- pristine molybdenum (110) substrate, surface Mo atom (bonded to 10 Mo; level with the surface's top heavy atom; one of 16 alike): RPBE ΔSCF on r2SCAN+rVV10 geometries Mo 3d5/2 core-electron binding energy (CEBE) from E$_F$ on a scale anchored to one measured line 227.68 eV, molybdenum 3d5/2 core-electron binding energy shift (ΔCEBE) from the same level in the substrate -0.21 eV
- anatase titanium dioxide, $\mathrm{Rh_{Ti}}$: hybrid DFT (HSE06) (remark: less sure for a partly filled d or f shell; the host's gap is unsure) (2+/+) thermodynamic transition level above the valence band edge 0.95 eV, (2+/+) thermodynamic transition level below the conduction band edge 2.73 eV, (+/0) thermodynamic transition level above the valence band edge 1.36 eV, (+/0) thermodynamic transition level below the conduction band edge 2.33 eV, (0/-) thermodynamic transition level above the valence band edge 2.04 eV, (0/-) thermodynamic transition level below the conduction band edge 1.65 eV
- C$_2$H$_2$ surface species on a TaSi$_2$(10$\bar{1}$2) slab with silicon termination: rev-vdW-DF2 ΔE$_{ZPE}$,ads 0.11 eV, net charge of the adsorbed species by Bader analysis -1.62 e, adsorption-induced work function change at a coverage of one adsorbate per 1.53 nm² -0.18 eV, maximum harmonic vibrational wavenumber of the adsorbate 3018 cm-1
- (Bi, F) co-doped rutile TiO$_2$ with 1 Bi replacing Ti and 1 F replacing O in 8 formula units, most stable of the configurations tested, unstressed, monoclinic Cm, axes as in ideal rutile with a ≤ b: DFT-LDA (remark: not checked against measurements) a-axis lattice constant 4.713 Å, unit-cell edge length b 4.713 Å, c 2.997 Å, volume per f.u. 33.22 Å3, maximum absolute deviation of the lattice angles α, β, γ from 90° 3.8 °